{"compound": "calcium hydride chloride (001) [P4/nmm] with an AlInN2(010) [Pmc2_1] [wurtzite (10-10)] overlayer", "method": "r2SCAN+rVV10 with HSE06 band edges", "valence-band edge of AlInN2 above that of CaHCl [eV]": 1.37, "conduction-band edge of AlInN2 above that of CaHCl [eV]": -1.03}